Simulation summary

formula	symmetry	functional	enthalpy of formation [eV/atom]
ReMn5Pt2	Amm2	MACE-MPA-0 (machine-learned potential)	-0.2